Within LAK, BaSrFeSbO6 (F-43m) is found to have a net magnetic moment of 0.50 μB/atom.
Within GGA-PBEsol, Ruddlesden–Popper Sr3V2O7 (+3.6% uniaxial strain along [100], other dimensions held) is found to have a net magnetic moment of 0.02 μB/atom.
Within r²SCAN, Gd2SbO2 (I4/mmm, tetragonal) is found to have a net magnetic moment of 2.80 μB/atom.
Ru2FeAl (Fm-3m, cubic) (+1.6% biaxial strain in the (110) plane, other dimensions held) was studied in HISS (remark: not the ground state), where its net magnetic moment equals 1.14 μB/atom.